Simulation summary

Ga-Zn-O in the amorphous phase (Ga:Zn at. ratio 1:5), O atom (neighbours Ga at 1.91 Å (which has 3 O), Zn at 2.00 Å (4 O), Zn at 2.00 Å (4 O), Zn at 2.17 Å (4 O); 2.48 Å from the defect) at an O vacancy (charge 0; the missing O was bonded to 1 Ga and 3 Zn; nearest metals Ga at 1.4 Å, Zn at 1.7 Å, Zn at 2.0 Å, Zn at 2.3 Å and Zn at 3.4 Å), broadened by 1 eV, energy scale aligned to the experimental peak of ZnO | LAK with a full core hole on r2SCAN geometries (remark: not checked against measurements; a learned potential made the glass) | cross section at the 1st of 2 maxima in the O K-edge NEXAFS spectrum: 1.12 Mb | O K-edge XANES peak height (absolute cross section, 2nd of 2 peaks): 0.59 Mb
non-crystalline InGaZnO$_4$ formed by cooling at 270 kelvin per picosecond, O atom (neighbours Zn at 1.91 Å (which has 4 O), In at 2.10 Å (5 O), Zn at 2.14 Å (5 O), In at 2.31 Å (5 O)), pristine structure from quench run 7, 1 eV line broadening, absolute energy scale set by the measured peak of ZnO | r2SCAN with half a core hole (remark: not checked against measurements; a learned potential made the glass) | cross section at the 1st of 2 maxima in the O K-edge NEXAFS spectrum: 1.12 Mb | O K-edge XANES peak height (absolute cross section, 2nd of 2 peaks): 0.94 Mb
In-Ga-O in the amorphous phase (In:Ga at. ratio 1:5), O atom (neighbours Ga at 1.80 Å (which has 4 O), Ga at 1.90 Å (5 O), In at 2.18 Å (6 O)), pristine structure from quench run 4, 1 eV line broadening, absolute energy scale set by the measured peak of ZnO | r2SCAN with a full core hole (remark: not checked against measurements; a learned potential made the glass) | cross section at the 1st of 2 maxima in the O K-edge NEXAFS spectrum: 1.34 Mb | O K-edge XANES peak height (absolute cross section, 2nd of 2 peaks): 0.55 Mb
In-Zn-O in the amorphous phase (In:Zn at. ratio 5:1), O atom (neighbours Zn at 2.09 Å (which has 4 O), In at 2.11 Å (5 O), Zn at 2.15 Å (5 O), In at 2.17 Å (6 O)), pristine structure from quench run 3, 1 eV line broadening, absolute energy scale set by the measured peak of ZnO | r2SCAN with a full core hole (remark: not checked against measurements; a learned potential made the glass) | cross section at the 1st of 2 maxima in the O K-edge NEXAFS spectrum: 0.93 Mb | O K-edge XANES peak height (absolute cross section, 2nd of 2 peaks): 0.98 Mb